DFT results

1. YNi2Pt3 (space group P6/mmm): r2SCAN Im ε_inter at ħω = 3 eV 14, Im ε_inter at ħω = 5 eV 4.8
2. YSc2Sn (space group Cmcm): r2SCAN density of electronic states at εF 0.65 per eV per atom
3. Sr2Ir3AgSn4 (space group P-4m2): r2SCAN free-carrier plasma energy without interband screening 3.76 eV, minimum unscreened plasma energy over polarizations 2.62 eV, position of the lowest plasmon resonance 12.46 eV, −Re(ε)/Im(ε) at a wavelength of 633 nm 0.56, solar absorptance of an opaque sample 37 %, luminous transmittance of a 10 nm thick film 40 %
4. Cd3Se2S (space group Cc): r2SCAN+rVV10 shifted to the HSE06 gap calculated absorption onset energy minus bandgap 0.04 eV, direct absorption edge (α = 10 μm⁻¹) 3.01 eV, direct contribution to the absorption coefficient at 589 nm 4.9 per μm, ideal solar cell efficiency for a 0.5 μm thick absorber with direct absorption only 27.6 %
5. ScAu3 (space group I4/mmm): r2SCAN bulk modulus B0 136 GPa
6. Y5Zn2Te2 (space group Cmcm): r2SCAN+rVV10 mean atoms-in-molecules (AIM) basin volume for Y 19.8 Å³, mean atoms-in-molecules (AIM) basin volume for Zn 27.8 Å³, mean atoms-in-molecules (AIM) basin volume for Te 39.0 Å³
7. Au5GeBi (space group P4/mmm): r2SCAN gold 5d occupation number per atom 9.7, Au 5d-band center vs. EF (occupied states) -4.48 eV, germanium 4s occupation number per atom 1.8, Ge 4s-band center vs. EF (occupied states) -7.96 eV, germanium 4p occupation number per atom 2.8, Ge 4p-band center vs. EF (occupied states) -4.17 eV
8. LiSr2Ge3 (space group Fddd): r2SCAN Ge–Ge nearest-neighbor distance 2.49 Å, dNN(Li–Ge) 2.51 Å, dNN(Sr–Ge) 3.31 Å
9. K5NpF9 (space group Cmc21): r2SCAN+U ⟨q_Bader⟩(K) 0.89 e, ⟨q_Bader⟩(Np) 2.82 e, ⟨q_Bader⟩(F) -0.81 e
10. C14H14O2S2 (space group C2/c): r2SCAN+rVV10 ΔE(VB1–VB2) 0.00 eV
11. Co3FeN4 (space group I-42m): r2SCAN mean atoms-in-molecules (AIM) basin volume for Co 9.1 Å³, mean atoms-in-molecules (AIM) basin volume for Fe 8.4 Å³, mean atoms-in-molecules (AIM) basin volume for N 10.1 Å³
12. SbNSe (space group P21/c): r2SCAN+rVV10 N–N nearest-neighbor distance 1.09 Å, dNN(Sb–Se) 2.55 Å
13. CePd2Ge2 (space group I4/mmm): r2SCAN ρ_calc 8.69 g/cm³
14. Cs3As2F9 (space group P-3m1): r2SCAN hull distance 38 meV per atom, cohesive energy 3.73 eV/atom, ρ_calc 4.01 g/cm³
15. BaIn7Sn5 (space group Imm2): r2SCAN tin 5s occupation number per atom 1.6, Sn 5s-band center vs. EF (occupied states) -6.62 eV, tin 5p occupation number per atom 2.5, Sn 5p-band center vs. EF (occupied states) -3.06 eV
16. RbKI2 (space group R-3m): r2SCAN+rVV10 rubidium electric field gradient (Vzz) -0.58 ×10²¹ V/m², electric field gradient asymmetry η at the rubidium nucleus 0.00, modulus of the rubidium nuclear quadrupole coupling e²Qq/h 1.88 MHz, highest zero-field quadrupole resonance frequency of the Rb nuclei 0.939 MHz, potassium electric field gradient (Vzz) 0.194 ×10²¹ V/m², electric field gradient asymmetry η at the potassium nucleus 0.00
17. Ni7ZnSb2As2 (space group I4/mmm): r2SCAN nickel 3d occupation number per atom 8.9, Ni 3d-band center vs. EF (occupied states) -1.90 eV, zinc 3d occupation number per atom 10, Zn 3d-band center vs. EF (occupied states) -6.98 eV, antimony 5s occupation number per atom 1.8, Sb 5s-band center vs. EF (occupied states) -9.57 eV
18. Hf3Co2RhAl3 (space group P-62m): r2SCAN DOS at the Fermi level (SOC included) 0.52 per eV per atom, E_coh with spin-orbit coupling 5.46 eV/atom
19. Y2TaPd9 (space group P4/mmm): r2SCAN rigidity modulus 76.6 GPa, Young's modulus 198 GPa, Poisson's ratio 0.29, ρ_calc 11.1 g/cm³, inverse volume compressibility 160 GPa, universal anisotropy index A^U 0.17
20. Tl3NiMn2F9 (space group P-3m1): r2SCAN+U dNN(Ni–F) 2.03 Å, dNN(Mn–F) 2.12 Å, dNN(Tl–F) 2.94 Å
21. SnSbS2Cl (space group P21/m): r2SCAN+rVV10 calculated min. direct gap (incl. SOC) 1.32 eV
22. CaScBi2 (space group R-3m): r2SCAN+rVV10 intraband plasma frequency 3.40 eV, rms Fermi velocity ⟨v_F²⟩^(1/2) 5.50 ×10⁵ m/s, λ × ρ0 25.0 ×10⁻¹⁶ Ω m², lowest plasma frequency ωp 2.62 eV, maximum plasma energy ħω_p 3.73 eV, figure of merit ρλ along the optimal transport axis 20.3 ×10⁻¹⁶ Ω m²
23. In2Se3 (space group R-3): r2SCAN+rVV10 ab-plane effective electron mass 0.073 m0, electron m* (∥ c) 0.065 m0 [measured: In2Se3 (phase not stated): electron mass = 0.24 m_e]
24. Rb3La3PuS8 (space group R-3m): r2SCAN+rVV10 effective density of states in the valence band at 300 K 6.9e+19 per cm³, separation of the two highest valence bands in the VBM spin channel 0.00 eV, energy distance to the opposite-spin VBM 0.52 eV